First-principles data

ωB97M-V//ωB97X-D3(BJ) predicts that gaseous Co(CF3)(CO)3 (name: tricarbonyl(trifluoromethyl)cobalt) (remark: a ground state's spin is unsure) has a singlet–triplet electronic energy gap (E_T − E_S) of 0.04 eV.
ωB97M-V//ωB97X-D3(BJ) gives gaseous Ni(dmae)2 (name: bis(2-dimethylaminoethoxo)nickel) a singlet–triplet electronic energy gap (E_T − E_S) of 0.15 eV.